- B-niobium(V) oxide in No. 15: r²SCAN rms displacement along one axis (O, 0 K) 5.6 pm, rms displacement along one axis (O, 300 K) 8.3 pm, rms displacement along one axis (Nb, 0 K) 3.3 pm, rms displacement along one axis (Nb, 300 K) 6.6 pm
- Sr$_{3}$YIrO$_{6}$ in No. 167: r²SCAN rms displacement along one axis (O, 0 K) 5.7 pm, rms displacement along one axis (O, 300 K) 8.3 pm, rms displacement along one axis (Sr, 0 K) 3.8 pm, rms displacement along one axis (Sr, 300 K) 7.6 pm, rms displacement along one axis (Y, 0 K) 3.4 pm, rms displacement along one axis (Y, 300 K) 6.5 pm
- zinc tungstate in No. 13: r²SCAN rms displacement along one axis (O, 0 K) 5.4 pm, rms displacement along one axis (O, 300 K) 8.3 pm, rms displacement along one axis (Zn, 0 K) 4.2 pm, rms displacement along one axis (Zn, 300 K) 8.5 pm, rms displacement along one axis (W, 0 K) 2.8 pm, rms displacement along one axis (W, 300 K) 6.9 pm
- wurtzite-derived Zn$_{2}$PN$_{3}$: r²SCAN rms displacement along one axis (N, 0 K) 4.9 pm, rms displacement along one axis (N, 300 K) 6.3 pm, rms displacement along one axis (P, 0 K) 3.6 pm, rms displacement along one axis (P, 300 K) 5.1 pm, rms displacement along one axis (Zn, 0 K) 4.0 pm, rms displacement along one axis (Zn, 300 K) 7.0 pm
- Ag2SnGeS4 in Pmn21: r²SCAN rms displacement along one axis (Sn, 0 K) 4.6 pm, rms displacement along one axis (Sn, 300 K) 13.3 pm
- monoclinic Cu$_{2}$SiS$_{3}$: r²SCAN rms displacement along one axis (Si, 0 K) 4.8 pm, rms displacement along one axis (Si, 300 K) 8.2 pm, rms displacement along one axis (S, 0 K) 4.9 pm, rms displacement along one axis (S, 300 K) 8.8 pm, rms displacement along one axis (Cu, 0 K) 5.3 pm, rms displacement along one axis (Cu, 300 K) 12.1 pm
- Ho(OH)2Cl in P21/m: r²SCAN rms displacement along one axis (Ho, 0 K) 3.2 pm, rms displacement along one axis (Ho, 300 K) 7.9 pm
- La6MoO12 in R-3: r²SCAN rms displacement along one axis (O, 0 K) 6.0 pm, rms displacement along one axis (O, 300 K) 9.2 pm, rms displacement along one axis (Mo, 0 K) 3.3 pm, rms displacement along one axis (Mo, 300 K) 6.6 pm, rms displacement along one axis (La, 0 K) 3.4 pm, rms displacement along one axis (La, 300 K) 7.6 pm
- indium phosphide: r²SCAN rms displacement along one axis (P, 0 K) 4.9 pm, rms displacement along one axis (P, 300 K) 9.8 pm, rms displacement along one axis (In, 0 K) 4.1 pm, rms displacement along one axis (In, 300 K) 10.3 pm
- delafossite copper gallium oxide in No. 166: r²SCAN rms displacement along one axis (O, 0 K) 4.9 pm, rms displacement along one axis (O, 300 K) 6.9 pm, rms displacement along one axis (Cu, 0 K) 4.7 pm, rms displacement along one axis (Cu, 300 K) 9.9 pm, rms displacement along one axis (Ga, 0 K) 3.5 pm, rms displacement along one axis (Ga, 300 K) 6.3 pm
- Ba$_{3}$Te$_{2}$Se in No. 164: r²SCAN rms displacement along one axis (Se, 0 K) 4.8 pm, rms displacement along one axis (Se, 300 K) 11.4 pm, rms displacement along one axis (Te, 0 K) 4.2 pm, rms displacement along one axis (Te, 300 K) 11.3 pm, rms displacement along one axis (Ba, 0 K) 4.1 pm, rms displacement along one axis (Ba, 300 K) 11.2 pm
- ZnSnSbP in No. 9: r²SCAN rms displacement along one axis (Sb, 0 K) 3.9 pm, rms displacement along one axis (Sb, 300 K) 9.9 pm